First-principles data

| Compound | Space group | Functional | Result |
|---|---|---|---|
| Ti2Pd2Au2InAl | P-4m2, #115 | DFT-r2SCAN | bare conduction-electron plasma energy Ep 3.80 eV; lowest of the three principal unscreened plasma energies 3.33 eV; lowest plasmon frequency 12.52 eV; absorptance averaged over the solar spectrum in the opaque limit 48 %; visible light transmittance of a 10 nm film 31 %; spectral width of the hyperbolic regime 0.00 eV |
| BaVO3 | C2221, #20 | r2SCAN+U | E_hull 42 meV/atom; mass per unit volume 6.08 g/cm³ |